DFT results

crystal; case; theory; remark; ΔE_rxn (separated reactants → adsorbed products) [eV]
bare W(110) slab; "reaction HfCl4 → HfCl3* + Cl* at a full inhibitor layer of FC6H4NH2 (bound by FC6H4NH2 → C6H5NF* + ½ H2; 2.7 per nm²), less one molecule per cell,, 1.48 nm² supercell"; optB88-vdW//r2SCAN+rVV10; not checked against measurements; -2.87